crystal	symmetry	case	theory	ionization potential (IP) [eV]
alpha-gallium oxide	R-3c	(0001) surface, 6.7 Å film	HSE06@PBE	8.50